DFT results

Crystal & Symmetry & Case & Theory & Remark & Result \\
\hline
Ga$_{2}$Al$_{3}$SeI$_{9}$ & P3 & - & r2SCAN meta-GGA & - & ΔE$_{f}$ -0.68 eV per atom \\
YNbN2 & R-3m & - & r2SCAN meta-GGA & - & atomic volume 12.3 Å3/atom \\
Cd$_{2}$GeAs$_{4}$ & Pnma & - & r2SCAN+rVV10 with independent particles and HSE06's gap, where absorption reaches 1 per μm & by direct transitions alone, 0.28 eV above the indirect gap & threshold energy hν for an absorption coefficient of 1 per micron 1.03 eV \\
K$_{2}$Zn$_{2}$As$_{2}$Br & I4/mmm & - & r2SCAN meta-GGA & - & density 4.09 g/cm^3; ΔE vs. competing phases 42 meV/atom; cohesive energy 2.53 eV per atom; D(E$_{F}$) 0.16 per eV per atom \\
BaBiCuTe$_{3}$ & Pnma & - & HSE06 hybrid DFT & - & atomic volume 32.6 Å3/atom \\
InGe$_{3}$As$_{3}$Se & F222 & - & HSE06 hybrid DFT & - & atomic volume 25.7 Å3/atom \\
Sc$_{2}$GeSe$_{4}$ & R-3m & - & HSE06 with spin-orbit coupling where it matters, at 300 K & - & n-type DOS effective mass m$_{d}$* at the HSE06 level 0.81 m0 \\
Li$_{2}$AcAlS$_{4}$ & P3$_{1}$21 & - & r2SCAN meta-GGA & - & modulus of rigidity 28 GPa; modulus of elasticity 71 GPa \\
MgTe$_{9}$ & C2 & temperature: 600, bands: hse06, carriers: holes, doping: 19 & phonons at Γ and the response to a field (r2SCAN+rVV10) & - & DC dielectric constant specified in the AMSET settings 36.0; effective polar-mode energy E$_{po}$ 12 meV \\
ordered SnSb$_{0.5}$As$_{1.5}$ & Imm2 & - & r2SCAN+rVV10 & - & atomic volume 24.0 Å3/atom \\
NaGa(CN2)2 & Pnma & - & r2SCAN+rVV10 & - & calculated band gap 3.79 eV \\
GeNbCl$_{6}$F$_{2}$ & C2/m & - & HSE06 hybrid DFT & - & calculated direct band gap 3.17 eV \\
CrGe$_{2}$ & I4/mmm & - & r2SCAN meta-GGA & - & calculated band gap 0.00 eV \\
Mg$_{4}$HfN$_{4}$ & P2/m & - & r2SCAN, averaged at 300 K, over all directions & - & average hole effective mass 0.98 m0 \\
Os2Ir3 & R-3m & - & revTPSS & - & density 22.75 g/cm^3; D(E$_{F}$) 0.79 per eV per atom \\
LiCuAsP$_{3}$ & P2$_{1}$ & temperature: 600, bands: hse06, carriers: holes, doping: 19 & strained cells' levels (r2SCAN, without spin-orbit coupling) & - & hole deformation potential 1.7 eV \\